Simulation summary

With r2SCAN, we obtain for Ag<sub>2</sub>Zn<sub>9</sub>Al (P4/mmm) a product of resistivity and electron mean free path along the least favourable axis of 11.4 ×10⁻¹⁶ Ω m².